Calculated properties

- Cu2TiSe2Te (space group Imm2), -3% biaxial strain in the (001) plane: GGA-PBEsol energy difference ΔE with respect to the unstrained lattice 6.755 meV per atom, average in-plane normal stress (+ tensile, − compressive) -1.451 GPa
- orthorhombic TaLaO4, +3% strain along the [100] axis, no transverse cell relaxation: SevenNet-0+D3(BJ) (machine-learned potential) energy difference ΔE with respect to the unstrained lattice 13.09 meV per atom, longitudinal stress in uniaxial tension (+) or compression (−) 9.775 GPa
- Si3Ge7 (space group I-4m2, no. 119), +2.4% uniaxial deformation along [100]: Tersoff (force field) energy difference ΔE with respect to the unstrained lattice 5.557 meV per atom, longitudinal stress in uniaxial tension (+) or compression (−) 3.413 GPa
- AlTaSi (space group P21/m, no. 11), +1.5% biaxial strain in (010), no Poisson relaxation: CHGNet 0.3.0 (machine-learned potential) energy difference ΔE with respect to the unstrained lattice 5.779 meV per atom, average in-plane normal stress (+ tensile, − compressive) 3.805 GPa
- GaIn3Se4 (space group P3m1, no. 156), -1.6% uniaxial deformation along [11-20]: rev-vdW-DF2 energy difference ΔE with respect to the unstrained lattice 1.393 meV per atom, longitudinal stress in uniaxial tension (+) or compression (−) -0.959 GPa
- orthoenstatite-type MgGeO3, -2.25% biaxial strain in (001), no Poisson relaxation: PET-OMAD-S (machine-learned potential) energy difference ΔE with respect to the unstrained lattice 10.31 meV per atom, average in-plane normal stress (+ tensile, − compressive) -6.821 GPa
- InGa4P2As3 (space group Imm2), -1.5% biaxial strain in the (001) plane: GFN1-xTB (tight binding) energy difference ΔE with respect to the unstrained lattice 3.090 meV per atom, average in-plane normal stress (+ tensile, − compressive) -1.421 GPa
- C12H16CdN2S8 (space group C2/m, no. 12), (010) in-plane biaxial strain of +0.8%: r2SCAN+rVV10 energy difference ΔE with respect to the unstrained lattice 0.134 meV per atom, average in-plane normal stress (+ tensile, − compressive) 0.216 GPa
- Hg4Se3Te (space group R3m, no. 160), (0001) in-plane biaxial strain of -1%: Stillinger-Weber (force field) energy difference ΔE with respect to the unstrained lattice 1.401 meV per atom, average in-plane normal stress (+ tensile, − compressive) -0.762 GPa
- ZnHg2Cd3Te6 (space group Cm, no. 8), (001) in-plane biaxial strain of -1.5%: GGA-PBEsol energy difference ΔE with respect to the unstrained lattice 3.540 meV per atom, average in-plane normal stress (+ tensile, − compressive) -1.076 GPa
- Ca2MgPt4Ge3 (space group P-4m2), -3% biaxial strain in the (110) plane: r²SCAN (remark: doubtful) energy difference ΔE with respect to the unstrained lattice 1.195 meV per atom
- PtZrS4 (space group P2/m, no. 10), +0.5% uniaxial deformation along [001]: PET-OMat-S+D3(BJ) (machine-learned potential) energy difference ΔE with respect to the unstrained lattice 0.132 meV per atom, longitudinal stress in uniaxial tension (+) or compression (−) 0.422 GPa
- Li2TeCl6 (space group P-31m, no. 162), +1.5% uniaxial deformation along [1-100]: r2SCAN+D3(BJ) energy difference ΔE with respect to the unstrained lattice 0.616 meV per atom, longitudinal stress in uniaxial tension (+) or compression (−) 0.614 GPa
- AlTlPo2 (space group I4/mcm, no. 140), (001) in-plane biaxial strain of +1.5%: rSCAN energy difference ΔE with respect to the unstrained lattice 1.899 meV per atom, average in-plane normal stress (+ tensile, − compressive) 0.613 GPa
- Fr2AsOF5 (space group I4mm, no. 107), -2.4% uniaxial deformation along [110]: GGA-PBEsol energy difference ΔE with respect to the unstrained lattice 0.818 meV per atom, longitudinal stress in uniaxial tension (+) or compression (−) -0.425 GPa
- Ba3SrTa2O9 (space group P63/m), +0.8% biaxial strain in the (0001) plane: GGA-PBEsol energy difference ΔE with respect to the unstrained lattice 0.948 meV per atom, average in-plane normal stress (+ tensile, − compressive) 1.298 GPa
- Zn3Hg4Se2Te5 (space group R3m, no. 160), applied [1-100]–[0001] shear of +4.5%: PET-OMat-S (machine-learned potential) energy difference ΔE with respect to the unstrained lattice 2.969 meV per atom, shearing stress (τ) 0.664 GPa
- Al3Ga4P3Sb4 (space group R3m, no. 160), (0001) in-plane biaxial strain of -1.6%: r²SCAN energy difference ΔE with respect to the unstrained lattice 6.046 meV per atom, average in-plane normal stress (+ tensile, − compressive) -2.411 GPa
- W5Ti4 (space group P-3m1, no. 164), (10-10) in-plane biaxial strain of -1%: PET-OMAD-S (machine-learned potential) energy difference ΔE with respect to the unstrained lattice 1.932 meV per atom, average in-plane normal stress (+ tensile, − compressive) -1.979 GPa
- AlIn5P4Sb2 (space group Cm, no. 8), +0.5% uniaxial deformation along [010]: optPBE-vdW energy difference ΔE with respect to the unstrained lattice 0.154 meV per atom, longitudinal stress in uniaxial tension (+) or compression (−) 0.352 GPa
- C5FeO5 (space group C2/c, no. 15), (001) in-plane biaxial strain of +1%: r2SCAN+rVV10 energy difference ΔE with respect to the unstrained lattice 0.158 meV per atom, average in-plane normal stress (+ tensile, − compressive) 0.129 GPa
- GaCoU (space group P-62m, no. 189), (0001) in-plane biaxial strain of +0.8%: MACE-MPA-0 (machine-learned potential) energy difference ΔE with respect to the unstrained lattice 0.854 meV per atom, average in-plane normal stress (+ tensile, − compressive) 1.011 GPa
- TiO2(B), -0.5% uniaxial deformation along [100]: CHGNet 0.3.0 (machine-learned potential) energy difference ΔE with respect to the unstrained lattice 0.133 meV per atom, longitudinal stress in uniaxial tension (+) or compression (−) -0.682 GPa
- In2ZnGeO6 (space group R3, no. 146), -2.4% strain along the [0001] axis, no transverse cell relaxation: GGA-PBEsol energy difference ΔE with respect to the unstrained lattice 4.888 meV per atom, longitudinal stress in uniaxial tension (+) or compression (−) -5.056 GPa